{"compound": "cleavage of the Zr–O bond by aqueous F⁻ in the Zr(OH)3-OZr(OH)3 cluster model of ZrO2", "system": "with 6 extra explicit water molecules and 1 M etchant, route where the new group first attaches to the metal", "method": "r2SCAN-D4/SMD//B3LYP-D4", "remark": "this method missed its lab check; includes the metal's uptake of water; the metal may hold too few waters; forms with a further bridge, which can be much lower, were left out", "Gibbs free energy of the reactant complex relative to the separated reactants at 25 °C [kJ/mol]": -86.8, "G(TS1) − G(separated reactants) for Zr–F formation at 25 °C [kJ/mol]": -51.5, "free energy at 25 °C of the intermediate with the bond unbroken and a new non-aqua ligand on the metal centre, relative to the isolated reactants [kJ/mol]": -118.1, "Gibbs free energy change ΔG on going from the separated reactants to the second TS (Zr–O scission) at 25 °C [kJ/mol]": -70.1, "ΔG(separated reactants → product complex) at 25 °C [kJ/mol]": -101.5}
{"compound": "hydrolytic cleavage of the germanium–silicon bond of the SiGe model compound Ge(OH)3-SiH3 by H3O⁺ in aqueous acid", "system": "3 additional explicit water molecules, 1 M etchant, dissociative pathway", "method": "ωB97M-V/SMD//B3LYP-D4", "remark": "this method missed its lab check; probably too high, as the hydronium must stay beside the bond", "Gibbs free energy of the reactant complex relative to the separated reactants at 25 °C [kJ/mol]": 19.8, "G(TS1) − G(separated reactants) for Ge–Si scission and H transfer at 25 °C [kJ/mol]": 231.9, "Gibbs energy of the reaction intermediate referenced to the infinitely separated reactants (after bond scission, with no group in its place, 25 °C) [kJ/mol]": 166.3, "ΔG(separated reactants → product complex) at 25 °C [kJ/mol]": 21.2}